surface reaction CH₃O_ads → HCHO_ads + H_ads on single-crystal Mo(111); optB88-vdW//rev-vdW-DF2 (remark: not checked against measurements); surface reaction energy ΔE, each adsorbate in its own cell -0.09 eV
isolated neutral Ar–Ba diatomic system, lowest electronic state found, head-on collision, by centre-of-mass energy; scalar-relativistic Hartree-Fock (remark: not checked against measurements); internuclear separation at closest approach for E = 1 eV 2.715 Å; internuclear separation at closest approach for E = 3 eV 2.324 Å; internuclear separation at closest approach for E = 10 eV 1.933 Å; internuclear separation at closest approach for E = 30 eV 1.575 Å; internuclear separation at closest approach for E = 100 eV 1.195 Å; internuclear separation at closest approach for E = 300 eV 0.881 Å
methylated a-SiO₂ slab modeling SiOCH, bearing 2.8 Si-CH₃ groups and 1.4 OH groups per nm², inhibitor layer of (3-aminopropyl)triethoxysilane (bound by APTES + H* → SiC7H18NO2* + C2H6O), 1.45 nm² cell; r²SCAN+rVV10 (remark: this method missed its lab check on layers' densities and losses; another form might fill its gaps; one patch of a glass that a learned potential made; the slab may have a lower form; this layer may not form); ΔE per molecule added, θ = 0 → 0.7 nm⁻² -0.94 eV; ΔE per molecule added, θ = 0.7 → 1.4 nm⁻² 0.45 eV
gas-phase electron-impact dissociative ionization GaHF + e⁻ → H⁺ + GaF + 2e⁻; B2GP-PLYP-D3(BJ)//ωB97X-D3(BJ) (remark: not checked against measurements); minimum energy thermochemically required for the reaction at 0 K 14.37 eV
an extra Sb atom in hydrogenated amorphous silicon carbonitride (SiCN:H) with 39% H, charge 0, mean over cells; DFT-r2SCAN (remark: the glass is a bond-switching model; charge or spin leaves the guest in some cells); Sb Bader charge, transition-state configuration of migration 0.22 e; net spin moment at the transition state of migration 1 μ_B; closest-atom distance from Sb in the transition-state configuration for migration 1.80 Å; network deformation energy of the glass in the activated state of the diffusion hop 3.73 eV
wurtzite BeO (space group P63mc), Ge on Be's site, neutral, averaged over directions; HSE06 (partly with r²SCAN force constants) + T-matrix and Boltzmann transport (remark: the same calculation in r2SCAN missed its lab check); defect concentration for a 10% reduction in lattice thermal conductivity at room temperature 3.6e+18 per cm³; defect concentration for a 50% reduction in lattice thermal conductivity at room temperature 4.4e+19 per cm³
second transition state in the aqueous oxidation of the Si-Ge bond of SiH-Ge at a corner of a ten-atom cage cut from silicon and capped with H, as on a (111) face, with Si elsewhere (a cluster model of SiGe) by HO2⁻, 3 further explicit waters, etchant at 1 mol/L, multistep oxidation; at this point: Ge-O forms, Si-Ge breaks and O-O breaks; B3LYP-D4/C-PCM; Si(central)–Ge(leaving) bond length 2.870 Å; magnitude of the unstable-mode frequency 441 cm⁻¹
cubic diamond (carbon), defect pair of a vacancy and Al at a substitutional site, in its lowest form at each charge; DFT-HSE06; Ω_rel for q = -2 with E_F at the valence-band maximum 5.0 Å^3; relaxation volume (charge state -2, electron reservoir at the CBM) 3.3 Å^3; min. slope of formation energy vs. (001) biaxial tensile strain across orientational variants of the defect, q = -2, E_F = VBM -297 meV/%; largest (most positive) strain derivative of the formation energy among defect orientations, (001) biaxial tension, charge state -2, Fermi level at the valence band maximum -237 meV/%; strain sensitivity of the defect formation energy under [110] uniaxial tensile stress, signed minimum over orientations (q = -2, Fermi level at VBM) -302 meV/%; max. dE_f/dε over orientations (uniaxial stress ∥ [110], tensile ε > 0, q = -2, E_F = E_VBM) 8 meV/%
the transition state for diffusion of O into the ferromagnetic Co(0001) surface, 2.1 O atoms/nm², between its most stable site on the surface and that up to 2.15 Å deep; rev-vdW-DF2; max. host atom displacement 0.33 Å; host deformation energy 1.36 eV
gas-phase reaction BH2OH → BHO + H2; transition-state theory on ωB97M(2)//PBE0-D3(BJ) with Lindemann falloff (remark: the same calculation in ωB97M-V missed its lab check on main-group rates); log10 of the first-order rate constant in s⁻¹ at 300 °C under 100 Pa of N₂ -9.7
reduced-density amorphous InGaZnO₄ (ρ = 5.24 g cm⁻³), O atom (bonded to 1 In and 2 Ga; 2.41 Å from the defect) at an O vacancy (charge 0; the missing O was bonded to 2 In, 1 Ga and 1 Zn; nearest metals Ga at 1.6 Å, Zn at 1.7 Å, In at 2.5 Å, In at 3.2 Å and Ga at 3.8 Å); HSE06 on r²SCAN geometries (remark: such values missed their lab check; a learned potential made the glass); ¹⁷O quadrupolar coupling constant C_Q 4.02 MHz
Ti-doped antipolar orthorhombic Pbca Hf₀.₅Zr₀.₅O₂ with 6.25% of the cation sites occupied by Ti, clamped to the polar phase's (001) plane at +1% biaxial strain, in its own lowest orientation, one quasi-random Hf15Zr15Ti2O64 cell; r²SCAN+rVV10; cell volume normalized per cation site 33.24 Å^3; mean in-plane stress (tensile positive) 3.8 GPa
hydroxylated m-ZrO₂(-111) slab carrying 4.5 bridging OH per nm², reaction O-H* + Ru(tmm)(CO)3 → O-Ru(CO)3(tmm·H)* (Ru(tmm)(CO)3 = tricarbonyl(trimethylenemethane)ruthenium) at a full inhibitor layer of butanal (bound by butanal + H* → C4H9O*; 3.0 per nm²), less one molecule per cell,, 1.33 nm² cell; HSE06-D3(BJ)//r²SCAN+rVV10 (remark: not checked against measurements; from a constrained structure, not a true saddle; the true top may be higher); apparent activation energy relative to the separated reactants 0.14 eV; reaction barrier from the adsorbed state 1.18 eV; transition-state energy difference between the inhibited and uninhibited surfaces (inhibited − uninhibited, each at its best site) -0.05 eV
the gas-phase reaction HfCp2Cl2 + SiH3NHSiH3 → Hf(N(SiH3)2)CpCl2 + CpH, second reactant: a molecular model of an imide bridge; surface modeled: silicon nitride; ωB97M-V//ωB97X-D3(BJ) (remark: not checked against measurements); Δ_rH(298 K) 53.8 kJ mol⁻¹; Δ_rG(100 °C, 1 bar) 54.1 kJ mol⁻¹; Δ_rG(200 °C, 1 bar) 54.2 kJ mol⁻¹; Δ_rG(300 °C, 1 bar) 54.3 kJ mol⁻¹; Δ_rG(400 °C, 1 bar) 54.5 kJ mol⁻¹
clean Si(001)-2×1, with one C atom just under the site, reaction PH3(g) → PH2* + H* (dissociative adsorption) at the two atoms of one dimer (bare Si and bare Si), 2.36 nm² cell; HSE06-D3(BJ)//r²SCAN+rVV10 (remark: r2SCAN+rVV10 missed its lab check on barriers; the adsorbed state is at another site); energy barrier measured from the adsorbed state 0.74 eV
Bi ad-cluster of 2 atoms on Cu(111), lowest form found, unreacted with the surface; r²SCAN+rVV10 (remark: this method missed its lab check); binding energy per atom relative to isolated adatoms (positive = bound) 0.15 eV; E_(N−1) + E_1 − E_N (adsorbed clusters and isolated adatom) 0.30 eV; binding energy per atom relative to free atoms (positive = bound) 3.14 eV
electron-impact ion-pair formation from gas-phase WSCl₃ giving WCl₃⁺ and S⁻; ωB97M-V//ωB97X-D3(BJ) (remark: not checked against measurements; a ground state's spin is unsure); minimum energy thermochemically required for the reaction at 0 K 10.94 eV
AlMe3 adsorbed on GaAs(100)-(2×2), ending in As dimers with one H each, coverage 0.78 per nm², intact; ωB97M-V//r²SCAN+rVV10 (remark: not checked against measurements; counts from the monomer, though the vapour can be largely dimers); adsorption energy, defined as E(adsorbate/surface) − E(surface) − E(free adsorbate) -0.95 eV
electron-impact cracking of SnF₄(C₂H₄) gas to SnF₄⁺ + C₂H₄ + 2e⁻; PBE0-D3(BJ)//ωB97X-D3(BJ) (remark: not checked against measurements); minimum energy thermochemically required for the reaction at 0 K 14.20 eV
TiN(001)/m-ZrO₂(010)/TiN(001) stack with an interstitial F, 1.9 Å from the electrode's outer plane at interface 1, 9.2×10¹³ per cm²; DFT-r2SCAN (remark: one site in one model; the defect moves or rebonds away from this site; not checked against measurements); defect formation energy for electrons exchanged with the electrode Fermi level, with respect to F₂ molecules -5.13 eV
SiF₃-OSi(NH₂)₃ + OH⁻ reaction in water (Si–O cleavage, silicon oxynitride cluster model), 3 further explicit waters, etchant at 1 mol/L, associative path; ωB97M-V/SMD//B3LYP-D4 (remark: this method missed its lab check; no saddle was found, so a constrained structure stands in for it); electronic energy of the first saddle point (Si–O bond formation) measured from the separated reactants -28.3 kJ mol⁻¹
substitutional Cl on one Al site 4.0 Å below the Al-terminated Al₃Ta(110) surface; rev-vdW-DF2 (remark: this method missed its lab check on pure metals); substitution energy of Cl for Al (Cl referenced to gas-phase HCl minus ½ H₂, Al to solid Al) 3.38 eV
In-Ga-O in the amorphous phase (In:Ga at. ratio 1:5), Ga atom (bonded to 5 O and 1 H; to 5 O without the defect; 2.03 Å from the defect) at interstitial H (charge -1; as H on metal; nearest metals Ga at 1.6 Å, Ga at 2.0 Å, Ga at 2.4 Å, In at 3.1 Å and Ga at 3.2 Å); DFT-r2SCAN (remark: such values missed their lab check; a learned potential made the glass; usually not the lowest form at this charge; the sign means little, as η is near 1); C_Q(⁷¹Ga) 12.5 MHz; EFG tensor asymmetry 0.93
gas-phase dissociative electron attachment e⁻ + BBr3(SMe2) → BBr2(SMe2) + Br⁻; r²SCAN-D4//ωB97X-D3(BJ) (remark: not checked against measurements); minimum energy thermochemically required for the reaction at 0 K 0.42 eV